First-principles data

Within r2SCAN+rVV10 on rescaled r2SCAN geometries, P trapped at a vacancy of Rh in RhSi in Pnma (P next to 5 Rh and 3 Si, one Si atom moved from its own site to a site of Rh) (remark: not checked against measurements; the lowest interstitial has a host atom off its site, which may take a high barrier to reach; in the undisturbed crystal it would dissolve less, bind to vacancies more strongly and perhaps move faster) is found to have a ZPE-uncorrected E_bind(P_i–vacancy) with attraction taken as positive of 2.45 eV and a P–vacancy binding energy (relative to interstitial P, positive for attraction, with r2SCAN ZPE correction) of 2.45 eV.
The bound P–vacancy pair, with the vacancy on the C site, in WC (tungsten carbide) in P-6m2, no. 187 (phosphorus with 6 W and 8 C in its coordination shell) was studied in PBEsol on rescaled r2SCAN geometries (remark: not checked against measurements; the small cell strains the interstitial, raising its energy), where its ZPE-uncorrected E_bind(P_i–vacancy) with attraction taken as positive equals 7.41 eV and its P–vacancy binding energy (relative to interstitial P, positive for attraction, with r2SCAN ZPE correction) equals 7.41 eV.
P trapped at a vacancy of Si in TiSi in Pnma (P next to 2 Si and 7 Ti) was studied in PBEsol on rescaled r2SCAN geometries (remark: not checked against measurements), where its ZPE-uncorrected E_bind(P_i–vacancy) with attraction taken as positive equals 6.18 eV and its P–vacancy binding energy (relative to interstitial P, positive for attraction, with r2SCAN ZPE correction) equals 6.19 eV.